Compound & System & Theory & Remark & Result \\
\hline
W(110) (clean surface) & surface W atom (bonded to 10 W, and to O and N of the adsorbate; 0.1 Å above the adsorbate-free surface's top heavy atom) beside reacted N2O (split into N2 (on W) and O (on W)), surface coverage 0.88 nm⁻² & r²SCAN ΔSCF on r²SCAN+rVV10 geometries & its lab check passed, but had no case like this; other products may be lower & Fermi-referenced W 4f7/2 XPS binding energy calibrated to a single measured peak 31.86 eV; W 4f7/2 core-level shift with respect to the substrate line 0.47 eV; initial-state part of BE(W 4f7/2) − BE(substrate W 4f7/2) 0.63 eV; ΔBE_final(W 4f7/2) vs. substrate peak -0.16 eV \\
bare Ru(0001) & W atom (in F5W; bonded to 5 F, and to Ru of the surface) of the adsorbed product of the step WF6 → WF5* + F*, coverage 0.99 per nm² & r²SCAN ΔSCF on r²SCAN+rVV10 geometries & its lab check passed, but had no case like this; its calibration, in a metal, may not carry over; the product may have lower forms; less sure for a transition metal in a compound & Fermi-referenced W 4f7/2 XPS binding energy calibrated to a single measured peak 33.65 eV \\
o-phase Hf$_{0.5}$Zr$_{0.5}$O$_{2}$ with W(001) top and bottom electrodes & W atom (bonded to 1 O at 2.25 Å, 8 W at 2.60 to 3.35 Å and 1 Hf at 3.37 Å; in the electrode's outer plane that the polarization points towards) in a stack & r²SCAN ΔSCF & atoms' shifts narrowly missed their lab check; one small model of the interface & XPS binding energy of W 4f7/2 with respect to the Fermi level, calibrated to a single experimental line 30.66 eV; W 4f chemical shift from the mean binding energy in the electrode interior -0.30 eV \\
clean NiSi(010) (Pnma setting, b the shortest axis) & W atom (in Cl4W; bonded to 4 Cl, and to Si and 2 Ni of the surface) of reacted WCl6 (split into Cl4W (on Ni and Si) and 2 × Cl (on Si)), surface coverage 0.89 nm⁻² & RPBE ΔSCF on r²SCAN+rVV10 geometries & its lab check passed, but had no case like this; the thin slab distorts; the surface is metastable, as it has a lower form; its calibration, in a metal, may not carry over; other products may be lower; less sure for a transition metal in a compound & Fermi-referenced W 4f7/2 XPS binding energy calibrated to a single measured peak 32.21 eV \\
Ir(111) (clean surface) & W atom (in Cl5W; bonded to 5 Cl, and to 3 Ir of the surface) of reacted WCl6 (split into Cl5W (on Ir) and Cl (on Ir)), surface coverage 0.98 nm⁻² & RPBE ΔSCF on r²SCAN+rVV10 geometries & its lab check passed, but had no case like this; its calibration, in a metal, may not carry over; other products may be lower; less sure for a transition metal in a compound & Fermi-referenced W 4f7/2 XPS binding energy calibrated to a single measured peak 32.40 eV \\
amorphous HfO2 between W(110) electrodes & mean line of the regular W atoms inside the electrode in a stack & r²SCAN ΔSCF & one small model of the interface; the stack has a lower, rebuilt form & XPS binding energy of W 4f7/2 with respect to the Fermi level, calibrated to a single experimental line 31.08 eV \\
bare (110) face of RuAl & W atom (bonded to 6 Cl) of intact adsorbed WCl6, surface coverage 1.00 nm⁻² & r²SCAN ΔSCF on r²SCAN+rVV10 geometries & its lab check passed, but had no case like this; its calibration, in a metal, may not carry over; at best metastable, as a reacted form is lower; less sure for a transition metal in a compound & Fermi-referenced W 4f7/2 XPS binding energy calibrated to a single measured peak 32.71 eV \\